Simulation summary

ordered Hf₀.₂₅Ti₀.₇₅C (space group Pm3̄m, #221) by DFT (r2SCAN) -> vibrational free energy at 50 K 77 meV per atom, vibrational free energy at 100 K 77 meV per atom, vibrational free energy at 200 K 71 meV per atom, vibrational free energy at 298 K 60 meV per atom, vibrational free energy at 600 K -11 meV per atom, vibrational free energy at 1000 K -158 meV per atom
RbMg₄Sb₃ (space group P4/mmm, #123) by r2SCAN+rVV10 -> vibrational free energy at 50 K 27 meV per atom, vibrational free energy at 100 K 21 meV per atom, vibrational free energy at 200 K -3 meV per atom, vibrational free energy at 298 K -38 meV per atom, vibrational free energy at 600 K -187 meV per atom, vibrational free energy at 1000 K -445 meV per atom
SrBeF4 (space group P21/c) by DFT (r2SCAN) -> vibrational free energy at 50 K 64 meV per atom, vibrational free energy at 100 K 61 meV per atom, vibrational free energy at 200 K 49 meV per atom, vibrational free energy at 298 K 29 meV per atom, vibrational free energy at 600 K -68 meV per atom, vibrational free energy at 1000 K -253 meV per atom
Tl₂MnSnTe₄ (space group I4̄2m, #121) by r2SCAN+rVV10 -> vibrational free energy at 50 K 13 meV per atom, vibrational free energy at 100 K 2 meV per atom, vibrational free energy at 200 K -35 meV per atom, vibrational free energy at 298 K -83 meV per atom, vibrational free energy at 600 K -277 meV per atom, vibrational free energy at 1000 K -595 meV per atom
Y₄AgBiS₈ (space group R3m, #160) by r2SCAN+rVV10 -> vibrational free energy at 50 K 33 meV per atom, vibrational free energy at 100 K 29 meV per atom, vibrational free energy at 200 K 9 meV per atom, vibrational free energy at 298 K -21 meV per atom, vibrational free energy at 600 K -155 meV per atom, vibrational free energy at 1000 K -391 meV per atom
LuWO₄Cl (space group P1̄, #2) by DFT (r2SCAN) -> vibrational free energy at 50 K 62 meV per atom, vibrational free energy at 100 K 59 meV per atom, vibrational free energy at 200 K 45 meV per atom, vibrational free energy at 298 K 23 meV per atom, vibrational free energy at 600 K -82 meV per atom, vibrational free energy at 1000 K -276 meV per atom
CoGeRuO₆ (space group P3̄1c, #163) by r2SCAN+U -> vibrational free energy at 50 K 72 meV per atom, vibrational free energy at 100 K 71 meV per atom, vibrational free energy at 200 K 64 meV per atom, vibrational free energy at 298 K 50 meV per atom, vibrational free energy at 600 K -27 meV per atom, vibrational free energy at 1000 K -184 meV per atom
TaZn2 (space group P63/mmc) by DFT (r2SCAN) -> vibrational free energy at 50 K 30 meV per atom, vibrational free energy at 100 K 27 meV per atom, vibrational free energy at 200 K 9 meV per atom, vibrational free energy at 298 K -20 meV per atom, vibrational free energy at 600 K -153 meV per atom, vibrational free energy at 1000 K -388 meV per atom
PbSb2O6-type SrSb2O6 (space group P-31m) by DFT (r2SCAN) -> vibrational free energy at 50 K 70 meV per atom, vibrational free energy at 100 K 68 meV per atom, vibrational free energy at 200 K 59 meV per atom, vibrational free energy at 298 K 43 meV per atom, vibrational free energy at 600 K -42 meV per atom, vibrational free energy at 1000 K -210 meV per atom
Cs₂Hg₃Ge₂S₈ (space group P1̄, #2) by r2SCAN+rVV10 -> vibrational free energy at 50 K 30 meV per atom, vibrational free energy at 100 K 23 meV per atom, vibrational free energy at 200 K -3 meV per atom, vibrational free energy at 298 K -39 meV per atom, vibrational free energy at 600 K -192 meV per atom, vibrational free energy at 1000 K -453 meV per atom
CoAuS₂ (space group R3̄m, #166) by DFT (r2SCAN) -> vibrational free energy at 50 K 47 meV per atom, vibrational free energy at 100 K 43 meV per atom, vibrational free energy at 200 K 28 meV per atom, vibrational free energy at 298 K 4 meV per atom, vibrational free energy at 600 K -110 meV per atom, vibrational free energy at 1000 K -318 meV per atom
ordered Ga₀.₅Al₀.₅Te (space group P6̄m2, #187) by r2SCAN+rVV10 -> vibrational free energy at 50 K 28 meV per atom, vibrational free energy at 100 K 23 meV per atom, vibrational free energy at 200 K -1 meV per atom, vibrational free energy at 298 K -36 meV per atom, vibrational free energy at 600 K -184 meV per atom, vibrational free energy at 1000 K -441 meV per atom
Ni(H₂PO₄)₂·2H₂O (space group P2₁/c, #14) by r2SCAN+U+rVV10 -> vibrational free energy at 50 K 174 meV per atom, vibrational free energy at 100 K 173 meV per atom, vibrational free energy at 200 K 167 meV per atom, vibrational free energy at 298 K 157 meV per atom, vibrational free energy at 600 K 102 meV per atom, vibrational free energy at 1000 K -12 meV per atom
T2-MgAl₂C₂ by DFT (r2SCAN) -> vibrational free energy at 50 K 81 meV per atom, vibrational free energy at 100 K 80 meV per atom, vibrational free energy at 200 K 75 meV per atom, vibrational free energy at 298 K 64 meV per atom, vibrational free energy at 600 K -4 meV per atom, vibrational free energy at 1000 K -147 meV per atom
ordered In₀.₅Al₀.₅Sb (space group P4̄m2, #115) by r2SCAN+rVV10 -> vibrational free energy at 50 K 28 meV per atom, vibrational free energy at 100 K 22 meV per atom, vibrational free energy at 200 K -1 meV per atom, vibrational free energy at 298 K -35 meV per atom, vibrational free energy at 600 K -183 meV per atom, vibrational free energy at 1000 K -438 meV per atom
CaBi₆O₄(PO₄)₄ (space group P1̄, #2) by DFT (r2SCAN) -> vibrational free energy at 50 K 75 meV per atom, vibrational free energy at 100 K 72 meV per atom, vibrational free energy at 200 K 61 meV per atom, vibrational free energy at 298 K 42 meV per atom, vibrational free energy at 600 K -51 meV per atom, vibrational free energy at 1000 K -227 meV per atom
ZrCo₂Si₂ (space group I4/mmm, #139) by DFT (r2SCAN) -> vibrational free energy at 50 K 52 meV per atom, vibrational free energy at 100 K 51 meV per atom, vibrational free energy at 200 K 41 meV per atom, vibrational free energy at 298 K 23 meV per atom, vibrational free energy at 600 K -73 meV per atom, vibrational free energy at 1000 K -258 meV per atom
AgCrHfS4 (space group Imma) by DFT (r2SCAN) -> vibrational free energy at 50 K 38 meV per atom, vibrational free energy at 100 K 34 meV per atom, vibrational free energy at 200 K 17 meV per atom, vibrational free energy at 298 K -10 meV per atom, vibrational free energy at 600 K -134 meV per atom, vibrational free energy at 1000 K -357 meV per atom
ScNi₄Au (space group F4̄3m, #216) by DFT (r2SCAN) -> vibrational free energy at 50 K 33 meV per atom, vibrational free energy at 100 K 30 meV per atom, vibrational free energy at 200 K 12 meV per atom, vibrational free energy at 298 K -16 meV per atom, vibrational free energy at 600 K -144 meV per atom, vibrational free energy at 1000 K -374 meV per atom
SrBi2Nb2O9 (space group Cmc21) by DFT (r2SCAN) -> vibrational free energy at 50 K 58 meV per atom, vibrational free energy at 100 K 56 meV per atom, vibrational free energy at 200 K 44 meV per atom, vibrational free energy at 298 K 23 meV per atom, vibrational free energy at 600 K -77 meV per atom, vibrational free energy at 1000 K -265 meV per atom
CsAgNpS3 (space group Cmcm) by r2SCAN+rVV10 -> vibrational free energy at 50 K 28 meV per atom, vibrational free energy at 100 K 22 meV per atom, vibrational free energy at 200 K -1 meV per atom, vibrational free energy at 298 K -35 meV per atom, vibrational free energy at 600 K -182 meV per atom, vibrational free energy at 1000 K -436 meV per atom
Sr₃WO₆ (space group P2₁/c, #14) by DFT (r2SCAN) -> vibrational free energy at 50 K 56 meV per atom, vibrational free energy at 100 K 53 meV per atom, vibrational free energy at 200 K 40 meV per atom, vibrational free energy at 298 K 19 meV per atom, vibrational free energy at 600 K -84 meV per atom, vibrational free energy at 1000 K -278 meV per atom
Ca₃Al₂P₄ (space group C2/c, #15) by DFT (r2SCAN) -> vibrational free energy at 50 K 44 meV per atom, vibrational free energy at 100 K 42 meV per atom, vibrational free energy at 200 K 29 meV per atom, vibrational free energy at 298 K 6 meV per atom, vibrational free energy at 600 K -103 meV per atom, vibrational free energy at 1000 K -307 meV per atom
nabimusaite (KCa₁₂Si₄O₁₈(SO₄)₂F) by DFT (r2SCAN) -> vibrational free energy at 50 K 77 meV per atom, vibrational free energy at 100 K 75 meV per atom, vibrational free energy at 200 K 67 meV per atom, vibrational free energy at 298 K 51 meV per atom, vibrational free energy at 600 K -31 meV per atom, vibrational free energy at 1000 K -194 meV per atom